Simulation summary

When a substitutional Ag impurity at the Ti site in rutile (TiO2) (charge 0, spin 1/2, about D2h symmetry, nucleus: O with 2 Ti at 1.89 to 1.90 Å and 1 Ag at 2.09 Å, 2.09 Å from the atom with the most spin, mean of 2 alike) is calculated with DD-PBE0 on HSE06 geometries (remark: this charge is never the stable one), the isotropic ¹⁷O hyperfine coupling a is -82.4 MHz, the axial ¹⁷O hyperfine coupling b (A∥ = a + 2b) is -25.5 MHz, the quadrupole coupling eQVzz/h of ¹⁷O is -4.89 MHz and the net spin on the atom (in its Voronoi cell) is 0.166 electrons.
When RuF5 adsorbed on Ru/Si-terminated CsCl-type RuSi(110) precovered with 3.1 N(CH3)2 per nm² (0.97 nm² cell) is calculated with RPBE//rev-vdW-DF2 (remark: the same calculation in rev-vdW-DF2 missed its lab check on clean surfaces; an adsorbed state may be short-lived), the adsorption energy (negative if bound) is -2.60 eV.
When interstitial P in W (#223) (most stable site, P next to 5 W) is calculated with r2SCAN, the vibrational energy ħω of P in the fixed host (lowest of three modes) is 54 meV, the vibrational energy ħω of P in the fixed host (middle of three modes) is 54 meV and the vibrational energy ħω of P in the fixed host (highest of three modes) is 64 meV.
We ran HSE06 (partly with r2SCAN force constants) + T-matrix and Boltzmann transport on a substitutional As impurity at the Si site in beta-Si3N4 (charge -3, As relaxed off the site, like an interstitial beside a vacancy, no free-carrier scattering, 1e20 defects/cm³, averaged over directions) (remark: the same calculation in r2SCAN missed its lab check on dopants that give free carriers; the defect's scattering is probably a little low; this method makes the pure crystal's conductivity far too high) and found that its lattice thermal conductivity at 200 K is 85.3 W/(m K), its lattice thermal conductivity at 400 K is 49.8 W/(m K) and its lattice thermal conductivity at 600 K is 38.0 W/(m K).
We ran rev-vdW-DF2 on SiHCl3 adsorbed on Si-terminated PtSi(011) (b < a < c) precovered with 15.8 Si nm⁻² (1.58 nm² cell) (remark: this method missed its lab check on clean surfaces; the search may have missed a lower arrangement of the layer) and found that its adsorption energy (negative if bound) is -0.44 eV and its change in adsorption energy from the clean surface (positive if weaker) is -0.06 eV.
We ran one-shot HSE06 on r2SCAN+rVV10 orbitals and geometries on a free-standing (111)-cut slab of CaF₂-type CeO2 (Fm-3m) containing 5 cation planes (with 3 HCl taken up on each face per 51 Å² cell) (remark: not checked against measurements; sensitive to the arrangement of H) and found that its change in ionisation energy from the bare film (from the bulk band edge, mean of both faces) is 1.76 eV.
We ran DD-PBE0 on HSE06 geometries on a substitutional Mo impurity at the Si site in 3C-SiC (#216) (3C polytype, charge +1, spin 1/2, about D2d symmetry, nucleus: Si with 4 C at 1.88 to 1.89 Å, 6.18 Å from the atom with the most spin, mean of 8 alike) (remark: the isotropic part lacks core polarization) and found that its isotropic ²⁹Si hyperfine coupling a is -1.77 MHz and its axial ²⁹Si hyperfine coupling b (A∥ = a + 2b) is -0.14 MHz.
When the 11 non-hydroxyl O atoms (those within 4 Å of the defect) at interstitial H (charge +1; as a hydroxyl; nearest metals Ga at 2.4 Å, Zn at 2.5 Å, In at 2.6 Å, In at 3.1 Å and Zn at 3.1 Å) in InGaZnO4 quenched into the amorphous state at 3 K ps⁻¹ is calculated with r2SCAN (remark: not checked against measurements; a learned potential made the glass; without the cell's charged background, about 0.2 eV higher per unit of positive charge), the mean initial-state O 1s binding-energy shift (relative to the same atoms without the defect) is 0.18 eV.
When C on O's site in monoclinic ZrO2 (P21/c) (on the O site with 3 Zr neighbours at a mean 2.09 Å, net spin 1 μB at charge +5 and 0 μB at charge +4, in a metastable form at charge +4) is calculated with r2SCAN (remark: it has rearranged away from the named sites; one charge is never the lowest (negative U); such values missed their lab check), the relaxation energy (charge +5, from the geometry of charge +4) is 1.59 eV, the Huang Rhys factor (charge +5, from the geometry of charge +4) is 41, the effective phonon energy (charge +5, along the +5/+4 configuration coordinate) is 35 meV, the relaxation energy (charge +4, from the geometry of charge +5) is 1.51 eV, the Huang Rhys factor (charge +4, from the geometry of charge +5) is 31 and the effective phonon energy (charge +4, along the +5/+4 configuration coordinate) is 45 meV.
When gas-phase silyl group transfer between Ta(CH3O)5 and SiH4 producing Ta(CH3O)4(SiH3) and CH3OH is calculated with transition-state theory with Eckart tunneling on PBE0-D3(BJ)//ωB97X-D3(BJ) (remark: not checked against measurements), the log10 of the rate constant in cm³ molecule⁻¹ s⁻¹ (100 °C, high-pressure limit) is -29.9, the log10 of the rate constant in cm³ molecule⁻¹ s⁻¹ (200 °C, high-pressure limit) is -26.5, the log10 of the rate constant in cm³ molecule⁻¹ s⁻¹ (300 °C, high-pressure limit) is -24.1 and the log10 of the rate constant in cm³ molecule⁻¹ s⁻¹ (400 °C, high-pressure limit) is -22.5.
When an O atom (bonded to 2 In and 1 Ga; 2.76 Å from the defect) at an O vacancy holding two H (charge +2; as one H on metal and a hydroxyl; the missing O was bonded to 4 In; nearest metals In at 2.1 Å, In at 2.3 Å, In at 2.5 Å, In at 2.6 Å and Ga at 3.3 Å) in a-In–Ga–Zn–O with cation ratio In:Ga:Zn = 4:1:1 is calculated with r2SCAN (remark: not checked against measurements; a learned potential made the glass; without the cell's charged background, about 0.2 eV higher per unit of positive charge; with the core hole its sign may differ), the initial-state O 1s binding-energy shift (relative to its element's mean in the defect-free film) is 0.31 eV and the initial-state O 1s binding-energy shift (relative to the same atom without the defect) is 0.08 eV.
When Cl substituting for Si at the coincidence interface of B20 CoSi(001) with two sheets of graphene (substituting for Si 0.9 Å from the interface plane, one solute atom per 0.77 nm², matched at 4:15 surface cells, rotated by 15°, graphene strained by 0.8% and -3%) is calculated with r2SCAN+rVV10 (remark: not checked against measurements; an idealized interface, with no sites tried inside the graphene; r2SCAN probably overstates its magnetism; may not be fully relaxed; the host has moments that may be an artifact; the interface was relaxed in a higher electronic state; the solute relaxes over 1 Å off that site), the segregation energy from a substitutional site in bulk CoSi (negative if bound) is -3.73 eV.
When Co substituting for Al at the coincidence interface of Al-terminated θ-CuAl2(001) with TiN(001) (one solute atom per 0.72 nm², matched at 1:4 surface cells, rotated by 0°, TiN strained by 0.3% and 0.3%) is calculated with r2SCAN (remark: this method missed its lab check; an idealized interface, with no sites tried inside the TiN), the Rice-Wang change in the work of separation per solute atom (negative if embrittling) (solute on the TiN fracture surface) is 3.35 eV and the change in the work of separation per area (solute on the TiN fracture surface) is 0.75 J/m².
We ran r2SCAN+rVV10 on a single Fe adatom on Ru(0001), with a full layer of H in fcc hollows (including any reaction with the surface) (remark: this method missed its lab check; it reacts with the surface, and a lower structure may well be missing) and found that its binding energy against the free atom (positive if bound) is 3.31 eV.
We ran B3LYP-D4/C-PCM with no outer waters on the aqueous species WCl5(H2O)⁻ (octahedral, triplet) (remark: a species may have a lower form) and found that its highest harmonic wavenumber is 3779 cm-1.
When the band of the C-H stretch of CH bonded to two C and Ru (the lower in wavenumber of 2 such; one mode per cell) at the reacting site after the step Ru(EtCp)2 → C14H17Ru* + H* (Ru(EtCp)2 dissociates at a C-H bond of an ethyl's CH3) on bare (111)-oriented Ir (1.0 nm² cell) is calculated with r2SCAN+rVV10 (remark: such values missed their lab check in r2SCAN+rVV10; the product may have lower forms), the harmonic wavenumber is 3158 cm-1, the anharmonic wavenumber (Morse estimate) is 3024 cm-1 and the harmonic wavenumber with D in place of H is 2337 cm-1.
We ran LDA on a 6-layer stack of BN in Ab Ca Ab Bc Ca Ab stacking (sites lettered from the bottom, anions in capitals) (remark: not checked against measurements) and found that its calculated band gap is 3.78 eV.
When the first transition state in the aqueous cleavage of the Si-H bond of SiH2(OH)-H by F⁻ (3 further explicit waters, etchant at 1 mol/L, associative path; at this point: Si-F forms) is calculated with B3LYP-D4/C-PCM, the Si-H distance (bond to the leaving group) is 1.512 Å, the magnitude of the imaginary frequency is 95 cm-1, the Si-F distance (forming bond) is 2.228 Å and the angle between the forming bond and the bond to the leaving group is 179 degrees.
We ran r2SCAN ΔSCF on r2SCAN+rVV10 geometries on an Al atom (bonded to 3 Cl, and to 2 O of the surface) of intact adsorbed AlCl3 on bare (001) surface of monoclinic HfO2 (coverage 0.95 per nm²) (remark: not checked against measurements; the surface is metastable, as it has a lower form; at best metastable, as a reacted form is lower) and found that its core-level Al 2p3/2 binding-energy shift (relative to Al bonded to 3 Cl in gaseous AlCl3) is -2.82 eV, its initial-state part of the Al 2p3/2 shift (relative to Al bonded to 3 Cl in gaseous AlCl3) is -1.47 eV and its final-state (screening) part of the Al 2p3/2 shift (relative to Al bonded to 3 Cl in gaseous AlCl3) is -1.35 eV.
When an O atom (bonded to 2 In and 1 Zn; 3.30 Å from the defect) at interstitial H (charge +1; as a hydroxyl; nearest metals Zn at 2.4 Å, In at 2.6 Å, In at 2.7 Å, In at 2.7 Å and Zn at 3.0 Å) in amorphous In-Zn oxide (In:Zn = 2:1) is calculated with HSE06 on r2SCAN geometries (remark: such values missed their lab check; a learned potential made the glass; includes a lasting rearrangement of the glass; the sign means little, as η is near 1), the quadrupole coupling C_Q of ¹⁷O is 4.30 MHz.
When the reaction chd* → cyclo[CH2CHCHCHCHCH]* + H* on Mo(110) precovered with 2.3 acac per nm² (1.75 nm² cell, acac: acetylacetonate, chd: 1,3-cyclohexadiene) is calculated with optB88-vdW//rev-vdW-DF2 (remark: the same calculation in rev-vdW-DF2 missed its lab check on clean surfaces' barriers; the layer has a lower arrangement that the search missed), the activation barrier from the adsorbed reactant is 0.28 eV.
We ran r2SCAN+rVV10 on GaN (wurtzite), Ca content 8.33% and Nb content 4.17% of cation sites (stress-free, one quasi-random Ga42Ca4Nb2N48 cell, uniform polarization reversal through the layered hexagonal structure) (remark: this method missed its lab check; real films switch at far lower fields) and found that its intrinsic coercive field from the path's steepest slope (forward) is 33.0 MV/cm and its intrinsic coercive field from the path's steepest slope (backward) is 33.9 MV/cm.
When an O atom (bonded to 1 Ga and 2 Zn; 3.78 Å from the defect) at interstitial H (charge -1; as a hydroxyl; nearest metals Ga at 2.5 Å, Zn at 2.6 Å, Ga at 2.7 Å, Zn at 2.7 Å and Zn at 2.7 Å) in a-Ga-Zn-O (cation ratio Ga:Zn = 1:2) is calculated with r2SCAN (remark: such values missed their lab check; a learned potential made the glass; metals trap two of the electrons, and in HSE06 such forms are almost never as stable as charge +1), the quadrupole coupling C_Q of ¹⁷O is 4.82 MHz and the field-gradient asymmetry η is 0.24.
We ran HSE06 on an oxygen divacancy (Va_{O}–Va_{O}) in theta-Al2O3 (#12) (charge -1, spin 1/2, on the O site with 3 Al at a mean 1.83 Å and the O site with 3 Al at a mean 1.79 Å, about C1 symmetry, nucleus: Al with 3 O at 1.80 to 1.91 Å, 2.97 Å from the atom with the most spin) (remark: the isotropic part lacks core polarization) and found that its isotropic ²⁷Al hyperfine coupling a is 166 MHz and its axial ²⁷Al hyperfine coupling b (A∥ = a + 2b) is 10.5 MHz.
We ran r2SCAN ΔSCF on HSE06 geometries on a Hf atom (bonded to 6 O at 2.02 to 2.64 Å and 1 Si at 2.69 Å; 1.9 Å from the defect's centre; 1.1 Å into the monoclinic HfO2 from the interface) at an O vacancy (charge -1; spin moment 1 μB; 0.6 Å into the amorphous SiO2 from the interface) in a stack of monoclinic HfO2(001) on amorphous SiO2 (remark: atoms' shifts narrowly missed their lab check; one small model of the interface; the mean of any spin-split line; the frozen core made Hf's shifts 21% too large in test molecules) and found that its core-level Hf 4f binding-energy shift (relative to the same atom without the defect) is -1.95 eV.
When a W–La defect pair (W_{Hf}–La_{Hf}) in ordered Hf0.5Zr0.5O2 (#7) (polar orthorhombic phase, Hf and Zr in alternate (001) planes, charge +1) is calculated with r2SCAN (remark: such values missed their lab check), the initial-state O 1s binding-energy shift from the perfect crystal (one atom 4.1 Å from the defect's centre) is -0.02 eV and the initial-state O 1s binding-energy shift from the perfect crystal (one atom 5.2 Å from the defect's centre) is 0.23 eV.
We ran B3LYP-D4/C-PCM on the aqueous oxidation of the Ga-As bond of GaCl2(H2O)-AsH2 (a cluster model of GaAs) by Br2 (3 further explicit waters, etchant at 1 mol/L, multistep oxidation) (remark: this method missed its lab check; the metal has fewer neighbors than in many solids, so may react far more easily than its film; the metal may hold too few waters; ωB97M-V's barriers on metals are below measured ones) and found that its Gibbs energy rise at 25 °C (between the two points that set ωB97M-V's barrier) is 7.1 kJ/mol.
We ran rev-vdW-DF2 on Al(dmap) adsorbed on Al/Cu-terminated θ-CuAl2(101) (dmap: 1-dimethylamino-2-propoxide) and found that its net Bader charge on the adsorbate is 0.28 e, its work function change on adsorption (one adsorbate per 1.41 nm²) is -1.52 eV and its highest harmonic wavenumber of the adsorbate is 3033 cm-1.
We ran HSE06-D3(BJ)//r2SCAN+rVV10 with a CCSD(T) cluster correction on the reaction CH3(g) + H* → CH4(g) (abstraction by a radical) at a surface Ge atom next to Si on H-covered Si(001)-2×1 (2.36 nm² cell) (remark: r2SCAN+rVV10 missed its lab check on barriers) and found that its activation barrier (from the adsorbed state) is 0.12 eV, its transition-state energy (relative to the separated reactants) is -0.02 eV, its reverse barrier (from the adsorbed products) is 1.62 eV and its overall barrier (largest rise from any state to a later one, desorption included) is 0.15 eV.
We ran r2SCAN on an O atom (bonded to 2 Ga and 1 Zn; 3.55 Å from the defect) at an O vacancy holding one H (charge -1; as H on metal; the missing O was bonded to 3 Ga; nearest metals Ga at 1.5 Å, Ga at 1.5 Å, Ga at 1.8 Å, Ga at 3.3 Å and Ga at 3.5 Å) in a-Ga-Zn-O (cation ratio Ga:Zn = 5:1) (remark: such values missed their lab check; a learned potential made the glass; metals trap two of the electrons) and found that its quadrupole coupling C_Q of ¹⁷O is 6.23 MHz and its field-gradient asymmetry η is 0.06.
We ran ωB97X-D3(BJ) on the gas-phase abstraction NbF5 + GeH3 → NbF4 + GeH3F and found that its reaction entropy at 298 K and 1 bar is 15.5 J/(mol K) and its zero-point contribution to the reaction enthalpy is 5.4 kJ/mol.
We ran r2SCAN on Se on S's site in 2H-MoS2 (P63/mmc) (2H polytype, at the measured lattice, charge 0, atom: Mo with 5 S at 2.40 Å and 1 Se at 2.52 Å, 2.5 Å from the defect) and found that its Bader charge of Mo (ground state) is 1.20 e and its change in the Bader charge of Mo (from the perfect crystal) is -0.04 e.